Calculated properties

[LC-ωPBE-D3(BJ)/SMD//B3LYP-D4] solution reaction HCl + Sn(OH)3(OGa(OH)2(H2O)) → Ga(OH)3(H2O) + SnCl(OH)3 (solvent: water), undissociated molecules at 1 mol/L in pure water, no explicit solvent (remark: checked against only a few measurements): Gibbs free energy change for the reaction at 25 °C = -52.5 kJ/mol
[RPBE//rev-vdW-DF2] H abstraction from adsorbed cyclo[CH2CHCHCHCHCHCHCH] giving adsorbed cyclo[CCHCH2CHCHCHCHCH] and adsorbed H on Al-terminated θ-CuAl2(001) (remark: not checked against measurements): ΔE of reaction with adsorbates at infinite separation = 0.46 eV
[transition-state theory on optB88-vdW//r2SCAN+rVV10] clean (100) surface of TiN, reaction Mo(NtBu)2(NMe2)2 → Mo(NtBu)2(NMe2)* + NMe2* (Mo(NtBu)2(NMe2)2 = bis(tert-butylimido)bis(dimethylamido)molybdenum) at a full inhibitor layer of butylphosphonic acid (bound by BuPO3H2 → PC4H10O3* + ½ H2; 5.6 per nm²), 1.78 nm² cell, gas at 10 Pa (remark: not checked against measurements; a surface atom is drawn up, over an unknown barrier; from a constrained structure, not a true saddle; its electronic state is in doubt; the inhibitors move aside, over an unknown barrier; with estimated vibrations): Arrhenius activation energy Ea with the adsorbed state as initial state, T = 250 °C = 9.31 eV, log k (base 10, k in s⁻¹) for the surface reaction from the adsorbed state at 250 °C = -81.1, base-10 logarithm of the reactive sticking coefficient, 250 °C = -94.0
[r2SCAN meta-GGA] amorphous mixed oxide of indium, gallium and zinc in the atomic proportions 2:1:2, O atom (neighbours Ga at 1.88 Å (which has 3 O), In at 2.17 Å (5 O), In at 2.18 Å (6 O), Zn at 2.44 Å (6 O); 3.19 Å from the defect) at an O vacancy holding one H (charge 0; as H on metal; the missing O was bonded to 3 In and 1 Ga; nearest metals Ga at 1.8 Å, In at 2.4 Å, In at 2.5 Å, In at 2.6 Å and Ga at 3.4 Å) (remark: a learned potential made the glass; it may ionize in a larger cell; this form is never the stable one in HSE06): site-projected s spin magnetisation (PAW sphere) = 0.006 electrons, spin-up minus spin-down p occupancy of the atom's PAW sphere = 0.052 electrons